Computed values

When In2Al4N3Sb3 (space group P3m1) is calculated with r2SCAN-L, the cell volume per atom is 20.8 Å3/atom. We ran mBEEF on YTl2InCl6 (yttrium thallium indium chloride) (space group R3) and found that its cell volume per atom is 35.2 Å3/atom. When LaPbS2Cl (space group P21/m) is calculated with HSE06, the cell volume per atom is 34.5 Å3/atom. We ran r2SCAN on CdZn4S3Te2 (space group R3m) (+1.5% biaxial strain in the (11-20) plane) and found that its cell volume per atom is 24.7 Å3/atom.